First-principles data

PBEsol+DMFT gives neutral antisite cobalt on the nickel sublattice in cubic Co1 Ni1 Zn1 Zr1 (F$\bar{4}$3m, no. 216) (32-atom simulation cell) a largest long-lived d-shell local moment in the paramagnetic state of 0.406 μ_B and a largest instantaneous d-electron local moment of 1.434 μ_B.

PBEsol+DMFT predicts that gupeiite (triiron silicide) has a largest long-lived d-shell local moment in the paramagnetic state of 2.357 μ_B and a largest instantaneous d-electron local moment of 2.619 μ_B.

PBEsol+DMFT gives a ruthenium-for-bismuth substitution in tetragonal bismuth oxyselenide (I4/mmm, no. 139) (x_Ru = 6.25%) a largest long-lived d-shell local moment in the paramagnetic state of 4.447 μ_B and a largest instantaneous d-electron local moment of 4.499 μ_B.

PBEsol+DMFT gives a copper-for-iron substitution (site 1 of 2) in tetragonal Fe3 Pd5 (P4/mmm, no. 123) (x_Cu = 16.7%) a largest long-lived d-shell local moment in the paramagnetic state of 2.924 μ_B and a largest instantaneous d-electron local moment of 3.039 μ_B.

PBEsol+DMFT gives Br substituting for S in 2H-NbS2 (P63/mmc) (6.25% Br) a largest long-lived d-shell local moment in the paramagnetic state of 0.222 μ_B and a largest instantaneous d-electron local moment of 1.693 μ_B.

PBEsol+DMFT predicts that a neutral carbon vacancy in cubic C6 Co1 Cs2 Li1 N6 (Fm$\bar{3}$m, no. 225) (32-atom simulation cell) has a largest long-lived d-shell local moment in the paramagnetic state of 0.138 μ_B and a largest instantaneous d-electron local moment of 1.305 μ_B.

PBEsol+DMFT predicts that tetragonal Ge4 Mn1 Se5 (I4, no. 79) has a largest long-lived d-shell local moment in the paramagnetic state of 4.760 μ_B and a largest instantaneous d-electron local moment of 4.787 μ_B.

PBEsol+DMFT gives monoclinic Co1 Ga1 Os3 (Cm, no. 8) a largest long-lived d-shell local moment in the paramagnetic state of 0.279 μ_B, a largest instantaneous d-electron local moment of 1.476 μ_B and a quasiparticle mass renormalisation of 1.186.

PBEsol+DMFT predicts that CaFeNiSi2 (I-4m2) has a largest long-lived d-shell local moment in the paramagnetic state of 0.318 μ_B, a largest instantaneous d-electron local moment of 1.717 μ_B and a quasiparticle mass renormalisation of 1.302.

PBEsol+DMFT predicts that B2 RuAl (Pm-3m) has a largest long-lived d-shell local moment in the paramagnetic state of 0.111 μ_B and a largest instantaneous d-electron local moment of 1.411 μ_B.

PBEsol+DMFT predicts that Co2Si (Pnma) has a largest long-lived d-shell local moment in the paramagnetic state of 0.284 μ_B, a largest instantaneous d-electron local moment of 1.406 μ_B and a quasiparticle mass renormalisation of 1.554.

PBEsol+DMFT predicts that tetragonal Co4 Sc3 Ta1 (P4/mmm, no. 123) has a largest long-lived d-shell local moment in the paramagnetic state of 0.367 μ_B and a largest instantaneous d-electron local moment of 1.465 μ_B.

PBEsol+DMFT gives the (110) surface of Fe4ZnGa (C2/m) (7.0 Å film) a largest long-lived d-shell local moment in the paramagnetic state of 1.983 μ_B and a largest instantaneous d-electron local moment of 2.445 μ_B.

PBEsol+DMFT predicts that Bi substituting for Fe in FeB (Cmcm) (1 in 12) has a largest long-lived d-shell local moment in the paramagnetic state of 1.259 μ_B and a largest instantaneous d-electron local moment of 2.060 μ_B.

PBEsol+DMFT predicts that monoclinic Ni3 Sc2 Sn2 (Cm, no. 8) has a largest long-lived d-shell local moment in the paramagnetic state of 0.168 μ_B, a largest instantaneous d-electron local moment of 0.982 μ_B and a quasiparticle mass renormalisation of 1.268.

PBEsol+DMFT predicts that a rhodium-for-zinc substitution (site 2 of 2) in 4H-zinc(II) sulfide (substitution level 1/16) has a largest long-lived d-shell local moment in the paramagnetic state of 2.261 μ_B and a largest instantaneous d-electron local moment of 2.385 μ_B.

PBEsol+DMFT gives the (110) surface of Ti2CrCo (Fm-3m) (6.3 Å film) a largest long-lived d-shell local moment in the paramagnetic state of 2.854 μ_B and a largest instantaneous d-electron local moment of 3.276 μ_B.

PBEsol+DMFT predicts that the (101) tetragonal Au4 Sc1 V1 surface (P4/mmm, no. 123) (12.8 Å thick) has a largest long-lived d-shell local moment in the paramagnetic state of 3.160 μ_B and a largest instantaneous d-electron local moment of 3.369 μ_B.

PBEsol+DMFT predicts that tetragonal C1 Co1 Fe2 Y1 (P4/mmm, no. 123) has a largest long-lived d-shell local moment in the paramagnetic state of 0.719 μ_B, a largest instantaneous d-electron local moment of 1.838 μ_B and a quasiparticle mass renormalisation of 1.996.

PBEsol+DMFT predicts that tetragonal P2 Sc1 Ti2 Zr1 (I4mm, no. 107) has a largest long-lived d-shell local moment in the paramagnetic state of 0.228 μ_B, a largest instantaneous d-electron local moment of 1.647 μ_B and a quasiparticle mass renormalisation of 1.167.

PBEsol+DMFT gives a thin film exposing the (100) face of Fe4 Ge2 Y1 (thickness ≈ 7 Å, Si substituted for the outermost Ge) a largest long-lived d-shell local moment in the paramagnetic state of 1.815 μ_B and a largest instantaneous d-electron local moment of 2.361 μ_B.

PBEsol+DMFT gives a molybdenum-for-tin substitution in chalcopyrite cadmium tin diarsenide (substitution level 1/8) a largest long-lived d-shell local moment in the paramagnetic state of 1.666 μ_B and a largest instantaneous d-electron local moment of 2.286 μ_B.

PBEsol+DMFT gives cubic C1 Fe3 Mg1 (Pm$\bar{3}$m, no. 221) a largest long-lived d-shell local moment in the paramagnetic state of 1.005 μ_B and a largest instantaneous d-electron local moment of 1.934 μ_B.

PBEsol+DMFT gives L12 MnPt3 (Pm-3m) a largest long-lived d-shell local moment in the paramagnetic state of 3.900 μ_B and a largest instantaneous d-electron local moment of 4.015 μ_B.

PBEsol+DMFT gives neutral antisite manganese on the titanium sublattice in orthorhombic In1 Mn1 S3 Ti1 (Cmcm, no. 63) (36-atom simulation cell) (remark: not the ground state) a largest long-lived d-shell local moment in the paramagnetic state of 4.362 μ_B and a largest instantaneous d-electron local moment of 4.420 μ_B.

PBEsol+DMFT predicts that tetragonal Ge1 Mo1 O4 (I4$_1$md, no. 109) has a largest long-lived d-shell local moment in the paramagnetic state of 1.706 μ_B and a largest instantaneous d-electron local moment of 2.149 μ_B.

PBEsol+DMFT gives a palladium-for-copper substitution in chalcopyrite CuBSe$_2$ (x_Pd = 25%) a largest long-lived d-shell local moment in the paramagnetic state of 0.088 μ_B and a largest instantaneous d-electron local moment of 0.532 μ_B.

PBEsol+DMFT gives Co4Pt5Cu (P4/mmm) a largest long-lived d-shell local moment in the paramagnetic state of 1.482 μ_B and a largest instantaneous d-electron local moment of 1.878 μ_B.

PBEsol+DMFT gives a tantalum-for-niobium substitution in cubic perovskite BaNbO$_3$ (Pm$\bar{3}$m, no. 221) (substitution level 1/7) a largest long-lived d-shell local moment in the paramagnetic state of 0.219 μ_B and a largest instantaneous d-electron local moment of 1.506 μ_B.

PBEsol+DMFT gives a neutral phosphorus vacancy in tetragonal Mn1 P1 Pd1 (P4/nmm, no. 129) (24-atom simulation cell) a largest long-lived d-shell local moment in the paramagnetic state of 2.831 μ_B and a largest instantaneous d-electron local moment of 3.151 μ_B.

PBEsol+DMFT gives hexagonal manganese metal (P6$_3$/mmc, no. 194) a largest long-lived d-shell local moment in the paramagnetic state of 0.441 μ_B, a largest instantaneous d-electron local moment of 2.064 μ_B and a quasiparticle mass renormalisation of 1.548.

PBEsol+DMFT predicts that a lead-for-bismuth substitution in rhombohedral Bi1 In1 Ni2 O6 (R3, no. 146) (substitution level 1/4) has a largest long-lived d-shell local moment in the paramagnetic state of 1.658 μ_B and a largest instantaneous d-electron local moment of 1.785 μ_B.